Calculated properties

Task: estimate the HSE06 result for Si on C's site near the interface of nitrided SiO2 on the polar faces of 4H-SiC (5.8 Å into the 4H-SiC from interface 2, the C face, (000-1), of 4H-SiC against nitrided SiO2, at a site bonded to 4 Si) (remark: one site in one model; this method missed its lab check).
Answer: E_vert(+1 → 0) − EV in 4H-SiC 0.71 eV, structural relaxation energy after vertical charging, q = +1 to q = 0 0.38 eV, E_vert(0 → +1) − EV in 4H-SiC 0.03 eV, structural relaxation energy after vertical charging, q = 0 to q = +1 0.30 eV and offset ΔQ of the potential energy minima in the configuration coordinate diagram, +1/0 0.9 amu^½ Å